* WMg$_{3}$N$_{4}$ in Pmn2$_{1}$, No. 31, $\mathrm{V_{Mg}}$, 2a position (0, 0.16, 0), optimal growth conditions for forming this defect: r2SCAN with HSE06 band edges defect formation energy ΔH$_{D}$,q (q = +3, E$_{F}$ = E$_{V}$) 5.07 eV, defect formation energy ΔH$_{D}$,q (q = -1, E$_{F}$ = E$_{V}$) 6.94 eV, defect formation energy ΔH$_{D}$,q (q = -2, E$_{F}$ = E$_{V}$) 8.56 eV